DFT-HSE06 gives the (01-15) facet of rhombohedral Ag1 Co1 S2 (No. 166) (a half-occupied layer of Ag termination above S, from the bulk band edges) an IP of 5.56 eV. PBE0 predicts that a vacancy of O next to a vacancy of Sc in cubic Sc2O3 (Ia-3) (remark: the host may rearrange around v_O–v_Sc(+2)) has a (-/2+) defect level above the top of the valence band of 1.77 eV.